Computed values

r²SCAN predicts that an additional antimony atom in the amorphous W39Si23N38 matrix (optimized from starting points in the largest free-volume pockets, avg. over sites) (remark: a learned potential made the glass) has a net Bader charge on Sb in the relaxed resting position of 0.57 e, an atoms-in-molecules (AIM) volume of Sb at its stable site of 21.1 Å3, an on-site magnetic moment of antimony in its relaxed configuration of 0 Bohr magnetons and a d_min(Sb–X) at rest, X = any neighbouring atom of 2.26 Å.

r²SCAN predicts that Sb diffusing interstitially in TaC [No. 225] has a QB(Sb, TS) from Bader charge analysis of 0.62 e, a local magnetic moment on Sb in the transition state of 0 Bohr magnetons, a defect relaxation volume in the saddle-point configuration of 33.8 Å3, a nearest antimony-carbon distance at the transition state of 2.05 Å and a nearest antimony-tantalum distance at the transition state of 2.42 Å.

r²SCAN predicts that Al-site Sb in AlOs [No. 221] has a Sb Bader charge of 0.72 e, a Sb site moment, m(Sb) of 0 Bohr magnetons, a trace of the relaxation volume tensor of 6.5 Å3, a shortest antimony-osmium distance of 2.63 Å and a shortest antimony-aluminum distance of 3.05 Å.

r²SCAN predicts that Sb diffusion by exchange with a vacancy in RuSi [No. 221] (on the Si sublattice, in a pair with one Si vacancy) has a Q_Bader(Sb), lowest-energy state of 0.63 e, a local magnetic moment on Sb in the most stable configuration of 0 Bohr magnetons, a ground-state relaxation volume of 3.6 Å3, a d_min(Sb-Ru) in the lowest-energy configuration of 2.57 Å and a d_min(Sb-Si) in the lowest-energy configuration of 2.98 Å.

r²SCAN predicts that Ti-site Sb in TiSi2 [No. 63] has a Sb Bader charge of 0.27 e, a Sb site moment, m(Sb) of 0 Bohr magnetons, a trace of the relaxation volume tensor of 19.7 Å3 and a shortest antimony-silicon distance of 2.64 Å.

r2SCAN on r2SCAN+rVV10 geometries predicts that a Sb atom (in C4H12N2Sb; bonded to 2 N, and to N of the surface) of the adsorbed product of the step N-H* + Sb(NMe2)3 → N-Sb(NMe2)2* + HNMe2 on β-Si3N4(0001) (6.0 NH2/nm², 6.0 NH/nm²) (at a coverage of 0.67/nm²) (remark: the product may have lower forms) has a ground-state q_Bader(Sb) of 1.58 e.

r²SCAN gives Sb migration by the interstitial mechanism in ZrB2 [P6/mmm] a Q_Bader(Sb), lowest-energy state of -0.75 e, a local magnetic moment on Sb in the most stable configuration of 0 Bohr magnetons, a ground-state relaxation volume of 33.2 Å3, a d_min(Sb-B) in the lowest-energy configuration of 2.14 Å and a d_min(Sb-Zr) in the lowest-energy configuration of 2.68 Å.

r²SCAN predicts that Sb migration by the vacancy mechanism in RhSi [Pnma] (on Si's site, paired with a vacancy of Si, axes b < a < c) has a Q_Bader(Sb), lowest-energy state of 0.55 e, a local magnetic moment on Sb in the most stable configuration of 0 Bohr magnetons, a ground-state relaxation volume of 5.0 Å3, a d_min(Sb-Rh) in the lowest-energy configuration of 2.51 Å and a d_min(Sb-Si) in the lowest-energy configuration of 2.70 Å.